DFT results

Pt3PdSi4 in Pm, -2% biaxial strain in the (010) plane by DFT (PBEsol) => volume 14.6 Å³ per atom